Simulation summary

r2SCAN on r2SCAN+rVV10 geometries gives a surface Si atom (bonded to 3 Si, and to C of the adsorbate; 0.4 Å below the adsorbate-free surface's top heavy atom) beside intact adsorbed acetone on bare Si(100), with buckled dimers (p(2×2)) (coverage 0.85 per nm²) an initial-state Bader charge of Si (no core hole) of 0.51 e and a final-state Bader charge of Si, including the core-hole charge of -0.90 e.
r²SCAN predicts that Ge on Si's site next to S on O's site in α-quartz SiO2 (P3221) (charge 0) has a QTAIM charge of a single Si atom 3.4 Å away from the defect centre of 3.25 e, a q_Bader(O) averaged over 2 atoms 3.5 Å from the defect center of -1.63 e, a QTAIM charge of a single O atom 3.6 Å away from the defect centre of -1.64 e, a QTAIM charge of a single O atom 3.7 Å away from the defect centre of -1.63 e, a QTAIM charge of a single Si atom 3.7 Å away from the defect centre of 3.25 e and a q_Bader(O) averaged over 2 atoms 3.8 Å from the defect center of -1.63 e.